Simulation summary

the gas-phase dissociative ionization e⁻ + FSO3H → SO2F⁺ + OH + 2 e⁻, parent molecule: fluorosulfonic acid
functional: ωB97M-V//ωB97X-D3(BJ)
remark: not checked against measurements
thermochemical threshold energy at 0 K: 14.54 eV

bare InP(001)(2×4) mixed-dimer surface, reaction H2S(g) → SH* + H* (dissociative adsorption; SH goes to the In atom and H to the P atom) at the two atoms of one dimer (bare In and bare P), periodic surface cell, 2.77 nm²
functional: transition-state theory on RPBE//r²SCAN+rVV10
remark: r2SCAN+rVV10 missed its lab check on barriers
log10 of the rate of crossing the barrier in s⁻¹ (from the gas at 1 Torr, per free site, 400 °C): 1.5
log10 of the rate of crossing the barrier in s⁻¹ (from the gas at 1 Torr, per free site, 550 °C): 1.7
log10 of the rate of crossing the barrier in s⁻¹ (from the gas at 1 Torr, per free site, 700 °C): 1.9

bare TiN(100), N atom (bonded to 2 C and Zr) of intact adsorbed Zr(NMe2)4, coverage 0.86 per nm²
functional: PBEsol ΔSCF on r²SCAN+rVV10 geometries
remark: its lab check passed, but had no case like this; the hole is probably overscreened in this small cell; a charge-transfer final state, so the main line may lie higher
core-level N 1s binding energy (from the Fermi level, calibrated to one measured line): 398.73 eV
core-level N 1s binding-energy shift (relative to the substrate's own line): 1.30 eV

free-standing fluorite (Fm-3m) CeO2(110) slab with 8 cation layers, 1 NH3 adsorbed on each surface per 42 Å² cell
functional: PBEsol on r²SCAN+rVV10 geometries
remark: not checked against measurements; sensitive to the arrangement of H
magnitude of the difference between its faces' vacuum levels: 0.00 eV

a free-standing (10-10) film of 6 cation layers cut from wurtzite (P63mc) AlN, in-plane lattice relaxed, with areas as cut, bare
functional: HSE06 on r²SCAN+rVV10 geometries
remark: not checked against measurements; the k-mesh can miss a band edge
ionisation energy (mean of both faces): 6.29 eV
electron affinity (mean of both faces): 2.34 eV
theoretical band gap (counting any surface states): 3.95 eV

RP-type layered perovskite Sr4Ti3O10, (001) film at +0.5% biaxial strain, space group Cmce, the ideal Ruddlesden-Popper cell's axes a ≤ b, single domain at 0 K and fixed strain
functional: LDA
remark: the same calculation in r2SCAN+rVV10 missed its lab check; functionals disagree on whether it's polar; its symmetry isn't settled
permittivity between fields of ±1 MV/cm (normal to the film): 33.9
polarization induced by 1 MV/cm (normal to the film): 2.91 μC/cm²
energy density stored at 1 MV/cm (normal to the film): 1.45 J/cm³

CrB-type WB
functional: r2SCAN
remark: not checked against measurements
ballistic conductance per area (across the (111) plane): 1.05 ×10¹⁵ S/m²
ballistic conductance per area (mean over all planes): 1.05 ×10¹⁵ S/m²

monoclinic HfO2 (P21/c), interstitial H next to interstitial N, net spin 1 μB at charge +1 and 0 μB at charge 0, in a metastable form at charge 0
functional: DD-r²SCAN
remark: one charge is never the lowest (negative U); the host also self-traps holes; such barriers missed their lab check, and real ones can be far lower
Marcus capture barrier (hole capture at charge 0): 0.20 eV

clean Si(100)-p(2×2) with buckled dimers, C atom (in C2H5; bonded to 3 H and C) of reacted GaEt3 (split into C4H10Ga (on Si) and C2H5 (on Si)), θ = 0.85 nm⁻²
functional: r²SCAN on r²SCAN+rVV10 geometries
remark: other products may be lower
Bader charge of C (ground state): 0.06 e
Bader charge of C (with the core hole, counting its charge): -1.12 e
adsorbate's gain of Bader electrons with the core hole (which overstates the charge transfer): 0.14

the aqueous half-reaction [SnF(OH)4(H2O)]⁻ + 2 H⁺ + 2 e⁻ ⇌ [SnF(OH)2]⁻ + 3 H2O
functional: ωB97M-V/C-PCM//B3LYP-D4 with no outer waters
remark: the same calculation in ωB97M-V/SMD missed its lab check
standard reduction potential vs SHE: 0.26 V

4H-SiC (P63mc), N on C's site next to interstitial O, 4H polytype, charge 0, spin 1/2, on the quasi-cubic site of C, about Cs symmetry, nucleus: O with 1 C at 1.41 Å and 2 Si at 1.62 to 2.07 Å, part of the defect, 1.62 Å from the atom with the most spin
functional: r²SCAN on HSE06 geometries
remark: this charge is never the stable one
quadrupole coupling eQVzz/h of ¹⁷O: -8.76 MHz
net spin on the atom (in its Voronoi cell): 0.005 electrons

amorphous SiO2 with 4.1 OH per nm², C atom (in C3H9O3Si; bonded to 3 H and O; one of 3 alike) of the adsorbed product of the step O-H* + SiPh(OMe)3 → O-Si(OMe)3* + C6H6, coverage 0.69 per nm²
functional: r²SCAN ΔSCF on r²SCAN+rVV10 geometries
remark: not checked against measurements; one small patch, and a learned potential made the glass; the surface is metastable, as it has a lower form; the product may have lower forms
core-level C 1s binding-energy shift (relative to C bonded to 3 H and O in gaseous SiPh(OMe)3): 0.05 eV
initial-state part of the C 1s shift (relative to C bonded to 3 H and O in gaseous SiPh(OMe)3): 0.55 eV
final-state (screening) part of the C 1s shift (relative to C bonded to 3 H and O in gaseous SiPh(OMe)3): -0.50 eV

glassy InGaZnO4, H atom (neighbours Zn at 1.72 Å (which has 3 O), In at 1.91 Å (4 O); nearest O at 2.50 and 2.55 Å) at an O vacancy holding two H (charge 0; as two H on metals; the missing O was bonded to 3 In and 1 Zn; nearest metals In at 1.8 Å, Zn at 2.0 Å, In at 2.2 Å, In at 2.6 Å and Ga at 3.5 Å)
functional: LAK on r²SCAN geometries
remark: such values missed their lab check, which had only other elements; a learned potential made the glass; includes a lasting rearrangement of the glass; the sign means little, as η is near 1
quadrupole coupling C_Q of ²H: -0.037 MHz
field-gradient asymmetry η: 0.96

W (110), bare, reaction SiMe2(NMe2)2 → SiMe2(NMe2)* + NMe2* (SiMe2(NMe2)2 = bis(dimethylamino)dimethylsilane), simulation cell cross-section 1.13 nm²
functional: r²SCAN+rVV10
remark: not checked against measurements
reaction energy (from the separated reactants to the adsorbed products, with the surface annealed): -3.35 eV

NaCl-type MgO, (001) layer biaxially strained by +2%, I4/mmm space group
functional: PBEsol
remark: not checked against measurements
strain energy relative to the stress-free cell: 14.3 meV per formula unit
mean in-plane stress (positive if tensile): 5.9 GPa

CH2CH adsorbed on the Ru(10-11) surface
functional: optB88-vdW//rev-vdW-DF2
remark: the same calculation in rev-vdW-DF2 missed its lab check
formation energy (against CH4(g) and H2(g)): 1.20 eV

BN (F-43m), vacancy of N next to interstitial H, in its lowest form at each charge
functional: HSE06
remark: not checked against measurements
relaxation volume (charge +1, Fermi level at the valence band top): 2.2 Å³
relaxation volume (charge +1, Fermi level at the conduction band bottom): 2.7 Å³
slope of the formation energy with tensile biaxial strain in the (001) plane (charge +1, Fermi level at the valence band top): -86 meV/%
slope of the formation energy with tensile strain under uniaxial stress along [110] (charge +1, Fermi level at the valence band top, minimum over orientations): -81 meV/%
slope of the formation energy with tensile strain under uniaxial stress along [110] (charge +1, Fermi level at the valence band top, maximum over orientations): -5 meV/%

MeNH2 adsorbed on Ir(111), with a quarter layer of O in fcc hollows (2×2), not dissociated, surface concentration 0.98E14 cm-2
functional: rev-vdW-DF2
shortest bond from adsorbate N to surface Ir: 2.16 Å

gas-phase reaction InF2(OH) → InF(OH) + F
functional: a collision-limit estimate on ωB97M-V//PBE0-D3(BJ)
remark: not checked against measurements
log10 of an upper bound on the high-pressure rate constant in s⁻¹ (200 °C): -31.2
log10 of an upper bound on the high-pressure rate constant in s⁻¹ (300 °C): -22.8
log10 of an upper bound on the high-pressure rate constant in s⁻¹ (400 °C): -16.9

the gas-phase dissociative ionization e⁻ + AlH2(nPr) → AlH2⁺ + nPr + 2 e⁻
functional: B2GP-PLYP-D3(BJ)//ωB97X-D3(BJ)
remark: not checked against measurements
thermochemical threshold energy at 0 K: 10.27 eV

sapphire (Al2O3), P atom occupying an O lattice site (P(O)), electrically neutral, paramagnetic with 1 unpaired e⁻
functional: PBEsol
on-site force constant of P (softest direction): 8.3 eV/Å²
on-site force constant of P (intermediate direction): 26.3 eV/Å²
on-site force constant of P (stiffest direction): 37.6 eV/Å²

gas-phase dissociation AlMeI2⁻ → AlMeI⁻ + I
functional: ωB97M-V//ωB97X-D3(BJ)
remark: not checked against measurements
dissociation energy at 0 K: 2.78 eV

amorphous oxide with a metal composition of In:Ga:Zn = 4:2:3, O atom (bonded to 1 Ga and 3 Zn; 3.37 Å from the defect) at an O vacancy (charge 0; the missing O was bonded to 3 In; nearest metals In at 1.5 Å, In at 2.1 Å, In at 2.5 Å, Zn at 2.8 Å and Zn at 3.3 Å)
functional: r2SCAN
remark: not checked against measurements; a learned potential made the glass; with the core hole its sign may differ
initial-state O 1s binding-energy shift (relative to its element's mean in the defect-free film): 0.05 eV
initial-state O 1s binding-energy shift (relative to the same atom without the defect): 0.05 eV

Si adatom on Ru/Si-terminated Pnma Ru2Si(100), without reconstruction, thermodynamically most stable termination
functional: RPBE
remark: the same calculation in r2SCAN missed its lab check on pure metals' adatoms; this ideal face wouldn't be stable in equilibrium
migration barrier (along [010]): 1.21 eV
migration barrier (across [010]): 1.39 eV

gaseous NbBr4⁻, triplet, anion of: niobium tetrabromide
functional: B2GP-PLYP-D3(BJ)//ωB97X-D3(BJ)
remark: the singlet is spin-contaminated, so the true gap is probably about twice this
electronic energy of the singlet relative to the triplet: 0.37 eV

cuprite (Cu2O), C atom occupying an O lattice site (C(O))
functional: r2SCAN
remark: the spin is unsure
unpaired electrons (charge +2): 0.0
unpaired electrons (charge +1): 1
unpaired electrons (charge -1): 1
unpaired electrons (charge -2): 0.0
local moment on the C atom (charge +1, in its PAW sphere): 0.06 μB
local moment on the C atom (charge -1, in its PAW sphere): 0.14 μB

anatase-phase TiO2 in which 1 La and 1 Ta replace Ti atoms in a cell of 16 formula units, most stable configuration found, fully relaxed cell, C2 symmetry, ideal anatase axes with a ≤ b
functional: LDA
remark: the same calculation in PBEsol on the r2SCAN+rVV10 structure missed its lab check
optical permittivity along a: 6.33
optical permittivity along b: 6.33
optical permittivity along c: 5.66

slab of hexagonal wurtzite AlN(0001) in contact on both sides with the (0001) surface of short-circuited zirconium electrodes, 8 cation planes thick, hcp Zr strained to fit the film, single domain
functional: PBEsol on r²SCAN+rVV10 geometries
remark: the same calculation in HSE06 missed its lab check; an electrode reconstructed; an interface reacted
electron barrier (interface that the polarization points away from): 1.78 eV
electron barrier (interface that the polarization points toward): 2.23 eV
hole barrier (interface that the polarization points away from): 2.45 eV
hole barrier (interface that the polarization points toward): 2.00 eV

solid Hf(C8H8F3)2Cl2 (C8H8F3 has SMILES FC(F)(F)CC[c-]1cccc1), molecular solid, space group: C2/c, formula units per primitive cell: 2, packing: hypothetical, from the Zr analog
functional: rev-vdW-DF2
remark: this method missed its lab check on differences between like compounds; this functional's sublimation energies depend on the pseudopotentials
static sublimation energy (no vibrations): 159.4 kJ/mol
sublimation enthalpy at 298 K (estimated as the static energy minus 2RT): 154.4 kJ/mol
energy to separate the crystal into unrelaxed molecules: 167.0 kJ/mol
energy change of a free molecule on relaxing from its shape in the crystal: -7.6 kJ/mol

C-for-O substitution in a monoclinic HfO2(001) stack with TaC(001) electrodes on both sides, interface #1, 1.3 Å from the electrode's outermost atomic layer, first shell of 2 Hf and 1 Ta, 7.5×10¹³/cm²
functional: r2SCAN
remark: one site in one model; the defect moves or rebonds away from this site
number of Bader electrons that the electrode gains from the defect: -0.13
length of the C atom's shortest bond, to C: 1.39 Å
Bader charge of the C atom: -1.18 e

scission of surface-bound CCC into surface-bound C2 and a carbon adatom on the Ni/Si termination of NiSi(111)
functional: optB88-vdW//rev-vdW-DF2
remark: not checked against measurements; the surface itself rearranges
reaction energy (each species adsorbed separately): 0.21 eV

wz-AlN:Be,Hf with 4.17% Be and 4.17% Hf as percentages of all cation sites, σ = 0, single SQS configuration, Al44Be2Hf2N48
functional: HSE06
remark: this method missed its lab check
theoretical band gap (counting any defect levels): 5.32 eV